Computed values

α-quartz O2Si (#154), B(Si)-Mg(Si) associate, charge 0, spin 1/2, about C1 symmetry, nucleus: O with 1 O at 1.33 Å and 1 Mg at 2.12 Å, part of the defect and with the most spin by hybrid DFT (HSE06) -> ¹⁷O A_iso -51.2 MHz, oxygen-17 anisotropic hyperfine constant b, defined by A∥ = a + 2b -112 MHz, ¹⁷O nuclear quadrupole coupling e²Qq/h 17.7 MHz, asymmetry parameter of the electric-field-gradient (EFG) tensor 0.67, spin density integrated over the atom's Voronoi cell 0.651 electrons, integrated s spin density inside the atomic PAW sphere 0.011 electrons
wurtzite ZnO (P63mc), Cu on Zn's site next to a vacancy of Zn, charge +1, spin 2, about C1 symmetry, nucleus: O with 3 Zn at 2.01 Å, 5.11 Å from the atom with the most spin by PBEsol on HSE06 geometries (remark: the ground state is unsure; sensitive to the k-mesh) -> ¹⁷O A_iso -4.65 MHz, oxygen-17 anisotropic hyperfine constant b, defined by A∥ = a + 2b -13.8 MHz, ¹⁷O nuclear quadrupole coupling e²Qq/h -2.71 MHz, spin density integrated over the atom's Voronoi cell 0.416 electrons
monoclinic HfO2 (P21/c), interstitial Fe, charge +2, spin 2, about Ci symmetry, nucleus: O with 4 Hf at 2.17 to 2.28 Å, 2.57 Å from the atom with the most spin, mean of 2 alike by r2SCAN on HSE06 geometries (remark: in a test radical the isotropic part was over 25% off the all-electron value) -> ¹⁷O A_iso -4.68 MHz, oxygen-17 anisotropic hyperfine constant b, defined by A∥ = a + 2b -1.62 MHz
alpha-Al2O3 (R-3c), Cu on Al's site, charge 0, spin 1, about C3 symmetry, nucleus: O with 4 Al at 1.85 to 1.98 Å, 4.18 Å from the atom with the most spin, mean of 3 alike by PBEsol on HSE06 geometries -> ¹⁷O A_iso -1.90 MHz, oxygen-17 anisotropic hyperfine constant b, defined by A∥ = a + 2b -1.16 MHz, ¹⁷O nuclear quadrupole coupling e²Qq/h 2.22 MHz, spin density integrated over the atom's Voronoi cell 0.013 electrons
InGaZnO4 (P2/m), Ag on Ga's site, Ga and Zn ordered in rows, charge -1, spin 1/2, about Cs symmetry, nucleus: O with 1 Ag at 2.09 Å and 3 In at 2.16 to 2.19 Å, 2.09 Å from the atom with the most spin by DD-PBE0 on HSE06 geometries -> ¹⁷O A_iso -53.4 MHz, oxygen-17 anisotropic hyperfine constant b, defined by A∥ = a + 2b -19.8 MHz, ¹⁷O nuclear quadrupole coupling e²Qq/h -2.03 MHz, spin density integrated over the atom's Voronoi cell 0.118 electrons
anatase O2Ti, point defect N(O), charge +2, spin 1/2, about Cs symmetry, nucleus: O with 3 Ti at 1.90 to 1.98 Å, 2.69 Å from the atom with the most spin, mean of 2 alike by DD-PBE0 on HSE06 geometries (remark: this charge is never the stable one) -> ¹⁷O A_iso -4.48 MHz, oxygen-17 anisotropic hyperfine constant b, defined by A∥ = a + 2b -2.89 MHz, ¹⁷O nuclear quadrupole coupling e²Qq/h -0.93 MHz, spin density integrated over the atom's Voronoi cell 0.017 electrons
MgO (magnesium oxide) (#225), H(i)-H(i) associate, charge +1, spin 1/2, about D2h symmetry, nucleus: O with 6 Mg at 2.07 to 2.16 Å, 3.07 Å from the atom with the most spin, mean of 4 alike by PBEsol on HSE06 geometries (remark: this charge is never the stable one) -> ¹⁷O A_iso -14.3 MHz, oxygen-17 anisotropic hyperfine constant b, defined by A∥ = a + 2b -2.64 MHz, ¹⁷O nuclear quadrupole coupling e²Qq/h -0.23 MHz, spin density integrated over the atom's Voronoi cell 0.017 electrons
monoclinic O2Zr (#14), point defect As(O), charge 0, spin 1/2, on the O site with 3 Zr at a mean 2.09 Å, about C1 symmetry, nucleus: O with 4 Zr at 2.18 to 2.27 Å, 2.81 Å from the atom with the most spin by r2SCAN on HSE06 geometries (remark: this charge is never the stable one; in a test radical the isotropic part was over 25% off the all-electron value) -> ¹⁷O A_iso -43.7 MHz, oxygen-17 anisotropic hyperfine constant b, defined by A∥ = a + 2b -10.3 MHz